Computed values

Task: estimate the PBEsol on r2SCAN+rVV10 geometries result for an isolated slab with 8 metal-atom layers built from bulk P42/nmc ZrO2 in the (112) orientation (indices for (a, b, c) = (3.6, 3.6, 5.2) Å, 3 H2O(ads) per 37 Å² on each side) (remark: the same calculation in r2SCAN+rVV10 missed its lab check; it may have no barrier to the lower form; only metastable).
Answer: surface energy (mean of both faces, relative to the crystal and free H2O at 0 K) -0.3 J/m² and energy change from the bare film (per H2O taken up, negative if favorable) -1.436 eV